Simulation summary

1. Sn3As2Te2S4 [R-3m, No. 166]: G0W0 with spin-orbit coupling calculated band gap 0.17 eV
2. magnesium sulfide (MgS) [R3m, No. 160]: HSE06+D3 calculated least direct gap 4.50 eV, density 2.77 g/cm³, energy above competing phases 60 meV/atom [measured: MgS (Fm-3m): density 2.68 g/cm³ (pycnometry)]
3. TcPb15O16 [P4mm, No. 99]: r²SCAN+rVV10 formation energy -1.22 eV/atom
4. tetragonal thallium indium ditelluride: DFT-HSE06 calculated least direct gap 1.08 eV, calculated band gap with spin-orbit coupling 0.84 eV [measured: band gap 0.86 eV (indirect)]
5. Rh7LiO12 [R3, No. 146]: DFT-r2SCAN (remark: the magnetic order is undecided) magnetic moment 0.00 μB/atom
6. NiSb2O4 [P42/mbc], neutral Ni vacancy: r²SCAN+U change of the net moment by a vacancy 2 μB
7. WTaB2 [Pmmn, No. 59]: DFT-r2SCAN formation energy -0.62 eV/atom
8. V7Ta3O25 [P4/n, No. 85]: DFT-r2SCAN density 4.87 g/cm³, energy above competing phases 33 meV/atom, cohesive energy 6.30 eV/atom
9. Ga3AlP4 [I-42m]: DFT-HSE06 calculated band gap 2.28 eV
10. (100)-oriented Mo2Nb7O9 surface [P4/mmm, No. 123]: DFT-r2SCAN surface energy 1.73 J/m2
11. (10-11)-oriented Ta2TiN3 surface [P6_3/mmc, No. 194]: DFT-r2SCAN surface energy 2.40 J/m2
12. Sn3HfBi4Ba4K4O24 [I4mm, No. 107]: DFT-r2SCAN density 7.09 g/cm³, energy above competing phases 25 meV/atom, cohesive energy 4.63 eV/atom